Simulation summary

At the DFT (r2SCAN) level, Pb3Sc4 [No. 220] shows a formation enthalpy of -0.58 eV/atom. According to DFT (r2SCAN), the (100) facet of Mg5Pd6Si [No. 65] has a surface energy per unit area of 1.13 J/m². According to DFT (r2SCAN), B2CoFe4Si [No. 140] has a bulk modulus K of 209 GPa. According to DFT (r2SCAN), CoCuGa6Ni2 [No. 156] has a mass density of 7.92 g/cm3, an energy above the convex hull of competing phases of 13 meV per atom, an atomization energy per atom of 3.78 eV/atom and an electronic density of states at the Fermi level N(E_F) of 0.30 per eV per atom. According to DFT (r2SCAN), Ag7Au11In2 [No. 164] has a formation enthalpy of -0.07 eV/atom. At the DFT (r2SCAN) level, Bi3Mg10O16Y [No. 1] shows a magnetic moment of 0.00 Bohr magnetons per atom. According to DFT (PBEsol), the (10-10) facet of N3PdW2 [No. 187] has a surface energy per unit area of 2.48 J/m². According to DFT (r2SCAN), GeSi [No. 166] has a mean atomic volume of 21.4 Å³/atom. At the DFT (r2SCAN) level, Ba4MnIr4Cu [P2/m] shows a max. atomic moment of 3.76 μ_B, a spontaneous magnetization of 0.00 T, a Fermi-level spin polarization magnitude of 0.00 % and an energy advantage of parallel spin alignment over the best alternative arrangement of -31 meV per magnetic atom. At the r²SCANh level, C24Ca11Th [No. 12] shows a calculated E_g^SOC of 0.31 eV, a mass density of 2.76 g/cm3 and an energy above the convex hull of competing phases of 95 meV per atom. At the DFT (r2SCAN) level, GeV2O5 [Cmcm] shows a max. atomic moment of 1.43 μ_B, a spontaneous magnetization of 0.00 T and an energy advantage of parallel spin alignment over the best alternative arrangement of -48 meV per magnetic atom. According to hybrid DFT (HSE06), BaSr2Sn2O7 [P42/mnm] has a calculated direct band gap of 3.65 eV and a calculated E_g^SOC of 3.65 eV. At the DFT (r2SCAN) level, Na3LuY2(P2S6)3 [P-1] shows a r2SCAN electronic dielectric constant of 5.06. According to DFT (r2SCAN), BaC10Sc15 [No. 229] has a formation enthalpy of -0.53 eV/atom. At the DFT (r2SCAN) level, As3KSc4Te2 [No. 194] shows a surface energy γ of the lowest-energy face in its most stable termination of 0.52 J/m² and a Φ (lowest-energy face, lowest-energy termination) of 1.27 eV. At the r²SCAN+rVV10 level, Ge2PtRb2 [No. 2] shows a mass density of 5.86 g/cm3, an energy above the convex hull of competing phases of 98 meV per atom, an atomization energy per atom of 3.44 eV/atom and an electronic density of states at the Fermi level N(E_F) of 0.53 per eV per atom. At the r²SCAN+rVV10 level, BiPtRb [No. 139] shows a bulk modulus K of 31 GPa. According to phonons alone in r²SCAN, at 300 K, Al3IrTa2 [No. 194] has an electronic mean free path ℓ at T = 300 K calculated with r²SCAN of 4.2 nm. At the DFT (r2SCAN) level, Al2Ga2MnRh2 [No. 99] (remark: the magnetic order is undecided) shows a max. atomic moment of 3.40 μ_B, a spontaneous magnetization of 0.00 T, a Fermi-level spin polarization magnitude of 0.00 % and an energy advantage of parallel spin alignment over the best alternative arrangement of 0.0 meV per magnetic atom. At the DFT (r2SCAN) level, the (211) facet of Si2TiZr2 [No. 127] shows an electron work function of 3.84 eV. According to DFT (r2SCAN), an interstitial hydrogen atom (H_i) in Ni3Tm6Zn2 [No. 44] (remark: 4f moments left out) has a binding energy (BE) of one additional H atom of 1.06 eV, a lattice volume expansion due to a single hydrogen interstitial of 1.5 Å³ and a change in total magnetic moment of the cell on adding one H atom of -0.53 μ_B. At the r²SCAN+rVV10 level, Cs4GeTe4 [P-43n] shows a shear modulus G of 5 GPa and a modulus of elasticity of 12 GPa. At the DFT (r2SCAN) level, Al8LaTh3 [No. 191] shows a formation enthalpy of -0.50 eV/atom. At the r²SCAN+rVV10 level, CsGaTe2 [No. 122] shows a magnetic moment of 0.00 Bohr magnetons per atom.